Computed values

Li3Sn in Fm-3m by PET-OMat-S (machine-learned potential) => VRH shear modulus G 19.72 GPa, E_Hill 48.12 GPa, elastic tensor component C11 39.14 GPa, elastic tensor component C12 23.43 GPa, elastic tensor component C44 35.86 GPa, Poisson's ratio from the Hill-averaged bulk and shear moduli 0.220